According to r2SCAN+rVV10, HfSSe (S-Hf-Se from the top) on GaSe in the AbbA CaB stacking (sites lettered from the bottom, anions in capitals, strained to a common lattice) (remark: not checked against measurements) has a valence band maximum relative to the vacuum above (at 0.17 of the way from Γ to K) of -5.892 eV, a share of the valence band maximum on layer 1 from the bottom of 87 %, a share of the valence band maximum on layer 2 from the bottom of 13 %, a conduction band minimum relative to the vacuum above (at M) of -4.930 eV, a share of the conduction band minimum on layer 1 from the bottom of 0.00 % and a share of the conduction band minimum on layer 2 from the bottom of 100 %.
According to HSE06 on r2SCAN geometries, an O atom (bonded to 2 In and 1 Ga at 1.84 to 2.09 Å) in In-Ga-Zn oxide (amorphous, 4:1:1 metal atomic ratio) (defect-free, quenched sample 7) (remark: such values missed their lab check; a learned potential made the glass) has a quadrupole coupling C_Q of ¹⁷O of 5.92 MHz.
According to LAK on r2SCAN geometries, an In atom (neighbours O at 2.08, 2.10 and 2.24 Å; H at 1.68 Å; nearest metal In at 3.37 Å; 1.68 Å from the defect) at an O vacancy with one H 2.4 Å away (charge 0; as H on metal; the missing O was bonded to 2 In and 1 Zn; the metals nearest to the vacant site are In at 1.9 Å, In at 2.3 Å, Zn at 2.4 Å, In at 3.2 Å and Zn at 3.3 Å) in low-density amorphous InGaZnO4 (5.53 g/cm³) (remark: not checked against measurements; a learned potential made the glass; the isotropic part lacks core polarization; this form is never the stable one in HSE06) has an isotropic ¹¹⁵In hyperfine coupling of -235 MHz, a principal ¹¹⁵In hyperfine value (smallest in size) of -221 MHz, a principal ¹¹⁵In hyperfine value (middle in size) of -239 MHz and a principal ¹¹⁵In hyperfine value (largest in size) of -245 MHz.
At the rev-vdW-DF2 level, the reaction Sc(Me-amd)Cp2(g) + 4 SiH2I2(g) → ScSi(s) + 3 SiI2(g) + 6 C2H2(g) + 2 HCN(g) + 13/2 H2(g) + 2 I(g) (Me-amd: N,N'-dimethylacetamidinate) (remark: this method missed its lab check, putting depositions too far uphill) shows an electronic reaction energy of 26.40 eV, a reaction free energy with each gas at 1 bar (200 °C) of 15.11 eV, a reaction free energy with each gas at 1 bar (300 °C) of 13.07 eV and a reaction free energy with each gas at 1 bar (400 °C) of 11.01 eV.
At the transition-state theory on PBEsol level, one adsorbed iridium atom at a step with a triangular microfacet (B type) on the (0001) surface of zirconium (remark: the same calculation in r2SCAN+rVV10 missed its lab check on barriers; the prefactor is assumed, and may be tenfold off) shows a rate per path of descending the step by exchange (25 °C) of 6.6e+08 s⁻¹, a rate per path of descending the step by exchange (100 °C) of 3.6e+09 s⁻¹, a rate per path of descending the step by exchange (250 °C) of 2.4e+10 s⁻¹ and a rate per path of descending the step by exchange (400 °C) of 7e+10 s⁻¹.
At the harmonic transition-state theory on r2SCAN+rVV10//rev-vdW-DF2 level, the reaction CH2NCH2* → CH2NCH* + H* on Pt(111) (remark: the same calculation in rev-vdW-DF2 missed its lab check on barriers) shows a log10 of the forward rate constant in s⁻¹ (200 °C) of 6.4, a log10 of the forward rate constant in s⁻¹ (300 °C) of 7.7, a log10 of the forward rate constant in s⁻¹ (400 °C) of 8.6 and a log10 of the backward rate constant in s⁻¹ (300 °C, per site at unit coverages) of 4.8.
According to rev-vdW-DF2, SiCl4 adsorbed on Ni-terminated δ-Ni2Si(100) (axes b < a < c) precovered with 5.7 Cl per nm² (1.05 nm² cell) has a shortest bond from adsorbate Cl to surface Ni of 2.31 Å and a longest Cl-Si bond length within the adsorbate of 2.10 Å.
According to one-shot HSE06 on r2SCAN+rVV10 orbitals and geometries, an unsupported 6-cation-layer Hf0.5Zr0.5O2 (-111) slab cleaved from the monoclinic P21/c phase (Hf and Zr in alternate planes, 2×1 cell, bare, doped with 2 La for Hf and 1 O vacancy per 88 Å² cell, dopants in the second cation layer) (remark: the same calculation in r2SCAN+rVV10 missed its lab check) has a segregation energy from the film's middle (negative if favorable) of -0.159 eV per La.
According to r2SCAN+rVV10, the reaction Si-Si + NH3 → Si-NH2 + H-Si of one molecule with one Si-Si bond in Si40O70 model of amorphous SiOₓ with x = 1.75 (at one 2.3 Å bond picked for a low product, with the attacked Si bonded to 3 O and 1 Si, and the leaving Si to 3 O and 1 Si at angles of 110°, 110° and 111° to the bond) (remark: the glass is a bond-switching model) has a zero-point correction to the energy of the molecule beside the bond before it reacts (relative to the free gas and the empty glass) of 0.15 eV and a zero-point correction to the reaction energy (from the free gas and the empty glass) of 0.06 eV.
According to DFT (r2SCAN), an O atom (bonded to 3 Ga at 1.86 to 1.97 Å) in gallium zinc oxide (amorphous, 5 Ga per 1 Zn) (defect-free, quenched sample 4) (remark: such values missed their lab check; a learned potential made the glass) has a quadrupole coupling C_Q of ¹⁷O of 5.15 MHz and a field-gradient asymmetry η of 0.42.
According to r2SCAN molecular dynamics, the recoil ejection of As from the surface of initially bare GaAs(110), then modified (added Cl: 3.0 per nm²) (kick along the outward normal to the As atom, which has 2 As-Ga and 1 As-As bonds to the surface and lies 0.50 Å below the highest atom, 1.35 nm² cell at 0 K, one trajectory after a recoil of 6.337 eV) has a kinetic energy of the As along the normal (at 14.42 fs) of 5.32 eV, a kinetic energy of the As along the normal (at 27.38 fs) of 3.74 eV, a kinetic energy of the As along the normal (at 47.23 fs) of 1.93 eV, a kinetic energy of the As along the normal (at 73.39 fs) of 1.12 eV, a kinetic energy of the As along the normal (at 104.65 fs) of 0.82 eV and a kinetic energy of the As along the normal (at 140.37 fs) of 0.65 eV.
At the HSE06 on r2SCAN geometries level, an O atom (bonded to 3 Ga; 3.54 Å from the defect) at interstitial H (charge +1; as a hydroxyl; nearest metals Ga at 2.3 Å, Ga at 2.4 Å, Ga at 2.4 Å, Ga at 2.5 Å and Ga at 2.9 Å) in amorphous Ga2O3 (a-Ga2O3) (remark: such values missed their lab check; a learned potential made the glass) shows a quadrupole coupling C_Q of ¹⁷O of 6.64 MHz.